Formula & Space group & Case & Theory & Result \\
\hline
Zr$_3$RuW$_2$Si$_3$ & Amm2 & (010)-oriented surface, 6.1 Å thin film & PBE & average nearest-neighbor distance ⟨d$_{NN}$⟩ 2.575 Å; film thickness (nucleus to nucleus) 4.649 Å; minimum atomic pair distance r$_{min}$ 2.436 Å \\
MgZr3 & - & (111) film, about 10 Å thick, with Sc for the outermost Mg & PBEsol & average nearest-neighbor distance ⟨d$_{NN}$⟩ 2.985 Å; thickness excluding van der Waals radii 8.236 Å; minimum distance d$_{min}$ from a substitution site to any atom in the rest of the slab 3.159 Å \\
sudburyite (palladium antimonide) & P6$_3$/mmc & (10$\bar{1}$0)-oriented surface, 7.0 Å thin film & LDA & average nearest-neighbor distance ⟨d$_{NN}$⟩ 2.650 Å; film thickness (nucleus to nucleus) 5.538 Å; minimum atomic pair distance r$_{min}$ 2.636 Å \\
CoNiSi$_2$ & Pmn2$_1$ & (100)-oriented surface, 7.9 Å thin film & PBE & average nearest-neighbor distance ⟨d$_{NN}$⟩ 2.236 Å; film thickness (nucleus to nucleus) 6.118 Å; minimum atomic pair distance r$_{min}$ 2.188 Å \\
Li$_2$HfO$_3$ (lithium hafnate) & C2/c & (010)-oriented surface, 4.5 Å thin film & PBEsol & average nearest-neighbor distance ⟨d$_{NN}$⟩ 2.025 Å; film thickness (nucleus to nucleus) 3.207 Å; minimum atomic pair distance r$_{min}$ 1.942 Å \\
Cd$_4$HgSSe$_4$ & R3m & (11$\bar{2}$0)-oriented surface, 8.6 Å thin film & PBEsol & average nearest-neighbor distance ⟨d$_{NN}$⟩ 2.559 Å; film thickness (nucleus to nucleus) 7.094 Å; minimum atomic pair distance r$_{min}$ 2.464 Å \\
2H-NbS2 & P63/mmc & sheet, 2 layers & PBE+D3(BJ) & average nearest-neighbor distance ⟨d$_{NN}$⟩ 2.467 Å; thickness excluding van der Waals radii 9.127 Å; average layer-to-layer distance 5.992 Å \\
SrSi2 & P4332 & (001) surface, 9.7 Å film & PBEsol & average nearest-neighbor distance ⟨d$_{NN}$⟩ 2.628 Å; film thickness (nucleus to nucleus) 8.499 Å; minimum atomic pair distance r$_{min}$ 2.338 Å \\
HfPtS$_2$Te$_2$ & Pm & 2D form, 1-layer slab & PBE+D3(BJ) & average nearest-neighbor distance ⟨d$_{NN}$⟩ 2.531 Å; thickness excluding van der Waals radii 3.334 Å; a 3.750 Å; unit-cell parameter b 6.152 Å \\
Rb2SnF6 & P-3m1 & (10-10) surface, 21.4 Å film & PBE & average nearest-neighbor distance ⟨d$_{NN}$⟩ 2.223 Å; film thickness (nucleus to nucleus) 19.49 Å; minimum atomic pair distance r$_{min}$ 1.993 Å \\
FeCoNi & Imm2 & (010)-oriented surface, 3.5 Å thin film & PBEsol & average nearest-neighbor distance ⟨d$_{NN}$⟩ 2.382 Å; film thickness (nucleus to nucleus) 1.679 Å; minimum atomic pair distance r$_{min}$ 2.378 Å \\
Pb2SSe & P3m1 & (11-20) surface, 4.2 Å film & PBEsol & average nearest-neighbor distance ⟨d$_{NN}$⟩ 2.739 Å; film thickness (nucleus to nucleus) 1.964 Å; minimum atomic pair distance r$_{min}$ 2.707 Å \\
Bi & - & (11-20) film, about 9 Å thick, with Ge for the outermost Bi & PBE & average nearest-neighbor distance ⟨d$_{NN}$⟩ 2.669 Å; thickness excluding van der Waals radii 5.964 Å; minimum distance d$_{min}$ from a substitution site to any atom in the rest of the slab 2.843 Å \\
NbPt$_2$ & Immm & (010)-oriented surface, 6.0 Å thin film & PBE & average nearest-neighbor distance ⟨d$_{NN}$⟩ 2.770 Å; film thickness (nucleus to nucleus) 3.898 Å; minimum atomic pair distance r$_{min}$ 2.727 Å \\
HfO$_2$ (hafnia) & P4$_2$/nmc & (100)-oriented surface, 14.1 Å thin film & LDA & average nearest-neighbor distance ⟨d$_{NN}$⟩ 2.015 Å; film thickness (nucleus to nucleus) 12.92 Å; minimum atomic pair distance r$_{min}$ 1.981 Å \\
GaAl$_3$AsSb$_3$ & R3m & (11$\bar{2}$0)-oriented surface, 4.3 Å thin film & PBE & average nearest-neighbor distance ⟨d$_{NN}$⟩ 2.563 Å; film thickness (nucleus to nucleus) 2.871 Å; minimum atomic pair distance r$_{min}$ 2.421 Å \\
pyrite-type rhodium ditelluride & - & (001)-oriented surface, 12.9 Å thin film & r²SCAN & average nearest-neighbor distance ⟨d$_{NN}$⟩ 2.635 Å; film thickness (nucleus to nucleus) 11.48 Å; minimum atomic pair distance r$_{min}$ 2.584 Å \\
Co$_4$HfZrSi$_4$ & C2/m & (010)-oriented surface, 3.7 Å thin film & PBEsol & average nearest-neighbor distance ⟨d$_{NN}$⟩ 2.310 Å; film thickness (nucleus to nucleus) 2.488 Å; minimum atomic pair distance r$_{min}$ 2.214 Å \\
W$_2$Re & Fmmm & (001)-oriented surface, 19.8 Å thin film & LDA & average nearest-neighbor distance ⟨d$_{NN}$⟩ 2.657 Å; film thickness (nucleus to nucleus) 17.45 Å; minimum atomic pair distance r$_{min}$ 2.619 Å \\
ZrTiO4 & I-4m2 & (100) surface, 7.8 Å film & PBE & average nearest-neighbor distance ⟨d$_{NN}$⟩ 1.915 Å; film thickness (nucleus to nucleus) 6.641 Å; minimum atomic pair distance r$_{min}$ 1.772 Å \\
Pb2STe & R-3m & (11-20) surface, 6.7 Å film & r²SCAN & average nearest-neighbor distance ⟨d$_{NN}$⟩ 2.930 Å; film thickness (nucleus to nucleus) 4.753 Å; minimum atomic pair distance r$_{min}$ 2.788 Å \\
Co$_3$B (tricobalt boride) & Pnma & (001)-oriented surface, 6.5 Å thin film & PBEsol & average nearest-neighbor distance ⟨d$_{NN}$⟩ 1.956 Å; film thickness (nucleus to nucleus) 5.408 Å; minimum atomic pair distance r$_{min}$ 1.911 Å \\
TiO$_2$ (titania) & Pnma & (001)-oriented surface, 9.0 Å thin film & PBEsol & average nearest-neighbor distance ⟨d$_{NN}$⟩ 1.839 Å; film thickness (nucleus to nucleus) 7.750 Å; minimum atomic pair distance r$_{min}$ 1.786 Å \\
HfC (hafnium monocarbide) & - & film with its surfaces parallel to the (110) planes, thickness ~14 Å, Ta replacing the outermost Hf atoms & LDA & average nearest-neighbor distance ⟨d$_{NN}$⟩ 2.227 Å; thickness excluding van der Waals radii 12.87 Å; minimum distance d$_{min}$ from a substitution site to any atom in the rest of the slab 2.092 Å \\
YTaO$_4$ (yttrium tantalate) & P2$_1$ & (100)-oriented surface, 15.3 Å thin film & PBEsol & average nearest-neighbor distance ⟨d$_{NN}$⟩ 2.012 Å; film thickness (nucleus to nucleus) 14.68 Å; minimum atomic pair distance r$_{min}$ 1.845 Å \\
HfPtSi & F$\bar{4}$3m & (110)-oriented surface, 10.8 Å thin film & PBE & average nearest-neighbor distance ⟨d$_{NN}$⟩ 2.563 Å; film thickness (nucleus to nucleus) 8.741 Å; minimum atomic pair distance r$_{min}$ 2.459 Å \\
Sn3PtTe8 & P-3m1 & (10-10) surface, 7.4 Å film & PBE & average nearest-neighbor distance ⟨d$_{NN}$⟩ 2.846 Å; film thickness (nucleus to nucleus) 8.715 Å; minimum atomic pair distance r$_{min}$ 2.678 Å \\
Zn$_2$GeO$_4$ (zinc germanate) & I$\bar{4}$2d & (110)-oriented surface, 5.0 Å thin film & PBEsol & average nearest-neighbor distance ⟨d$_{NN}$⟩ 1.799 Å; film thickness (nucleus to nucleus) 4.632 Å; minimum atomic pair distance r$_{min}$ 1.706 Å \\
In$_4$AlP$_4$As & R3m & (11$\bar{2}$0)-oriented surface, 8.3 Å thin film & PBEsol & average nearest-neighbor distance ⟨d$_{NN}$⟩ 2.481 Å; film thickness (nucleus to nucleus) 7.140 Å; minimum atomic pair distance r$_{min}$ 2.326 Å \\
BiSbS3 & Pnma & sheet, 1 layer & PBE+D3(BJ) & average nearest-neighbor distance ⟨d$_{NN}$⟩ 2.591 Å; thickness excluding van der Waals radii 6.211 Å; a 3.912 Å; unit-cell parameter b 9.152 Å \\
half-Heusler LuNiSb & F$\bar{4}$3m & (110)-oriented surface, 6.6 Å thin film & PBEsol & average nearest-neighbor distance ⟨d$_{NN}$⟩ 2.603 Å; film thickness (nucleus to nucleus) 4.622 Å; minimum atomic pair distance r$_{min}$ 2.547 Å \\
ScCdInO$_4$ & R3m & (11$\bar{2}$0)-oriented surface, 8.5 Å thin film & LDA & average nearest-neighbor distance ⟨d$_{NN}$⟩ 2.056 Å; film thickness (nucleus to nucleus) 7.237 Å; minimum atomic pair distance r$_{min}$ 1.923 Å \\